Formula & Space group & Functional & ML-potential formation energy E$_{form}$ [eV per atom] & Energy in excess of the mixture or the other attempt from a machine-learned interatomic potential [meV/atom] & Residual pressure from a machine-learned potential at the DFT-optimized cell [GPa] \\
\hline
Ta7Nb2Bi & C2/m & the learned potential PET-MAD (at r2SCAN+rVV10's structures) & 0.025 & 26 & 2.1 \\